Calculated properties

We ran r2SCAN+rVV10+SOC on La4SeS3At4 (space group #8) (remark: doubtful: it includes the strain energy of another functional's geometry) and found that its formation energy is -2.02 eV per atom. We ran LAK on Pt3Se2 (space group #155) (remark: doubtful: it includes the strain energy of another functional's geometry) and found that its formation energy is -0.11 eV per atom. We ran HSE on CaPbSO6 (space group P312) and found that its formation energy is -1.28 eV per atom. When ReBaN3 (space group #63) is calculated with GGA-PBEsol, the formation energy is -0.45 eV per atom. We ran HSE on Pt3NaB (space group #191) and found that its formation energy is -0.54 eV per atom. When LiZn2GaCd (space group I-4m2) is calculated with AM05, the formation energy is 0.05 eV per atom. When Sn2Co2Si (space group #164) is calculated with WC, the formation energy is -0.16 eV per atom. When Al3MgBa (space group #119) is calculated with PBEsol+D3(BJ), the formation energy is -0.18 eV per atom. We ran GGA-PBEsol on BiKSeTe (space group #160) and found that its formation energy is -0.69 eV per atom. We ran r²SCAN on AlLaRu2Ge2 (space group P4mm) and found that its formation energy is -0.50 eV per atom. We ran LDA on CdBeSi2As4 (space group #82) and found that its formation energy is -0.12 eV per atom. We ran r²SCAN on HfK2I6 (space group #148) (remark: doubtful: it includes the strain energy of another functional's geometry) and found that its formation energy is -1.52 eV per atom. We ran HSE on PbCaBa2Te4 (space group #10) (remark: doubtful: it includes the strain energy of another functional's geometry) and found that its formation energy is -1.57 eV per atom. We ran RPA@r2SCAN on Nb4C3N (space group Fmm2) and found that its formation energy is -0.48 eV per atom. When LaCoNiB2 (space group I-4m2) is calculated with r2SCAN+rVV10, the formation energy is -0.44 eV per atom. We ran RPA@r2SCAN on HfZnO3 (space group #148) and found that its formation energy is -2.85 eV per atom. We ran PET-OMAD-S (machine-learned potential) on Pt3Si (space group #140) and found that its formation energy is -0.52 eV per atom. Experimentally, Pt3Si (phase not stated) has a formation enthalpy of -211 kJ/mol (298 K). When TiRbKF4Cl2 (space group #8) is calculated with GGA-PBEsol, the formation energy is -2.79 eV per atom. When HgCd4Se2Te3 (space group #160) is calculated with PET-MAD-S 1.6+D3(BJ) (machine-learned potential), the formation energy is -0.53 eV per atom. We ran r²SCAN on Pt3ZrS8 (space group #164) (remark: doubtful: it includes the strain energy of another functional's geometry) and found that its formation energy is -0.73 eV per atom. When Ba2AgAu (space group P3m1) is calculated with rSCAN, the formation energy is -0.32 eV per atom. When InVHfN (space group #164) is calculated with MACE-MPA-0 (machine-learned potential), the formation energy is -0.79 eV per atom. When Ra4SbP3H4 (space group #160) is calculated with GGA-PBEsol, the formation energy is -0.61 eV per atom. When Sn2InCu4Au (space group #25) is calculated with GGA-PBEsol, the formation energy is 0.04 eV per atom.